Computed values

Mn2O5P in No. 15 by r2SCAN+U → maximal altermagnetic spin-splitting energy 0.29 eV, average altermagnetic spin splitting 0.068 eV, energy of the lowest non-altermagnetic order relative to the lowest altermagnetic order 0.0 meV per magnetic atom